[r²SCAN] amorphous InGaZnO4, O atom (bonded to 1 In and 2 Ga; 3.74 Å from the defect) at interstitial H (charge +1; as a hydroxyl; nearest metals Zn at 2.2 Å, Zn at 2.4 Å, In at 2.5 Å, Ga at 2.7 Å and Ga at 2.8 Å) (remark: such values missed their lab check; a learned potential made the glass): quadrupole coupling C_Q of ¹⁷O = 4.40 MHz, field-gradient asymmetry η = 0.06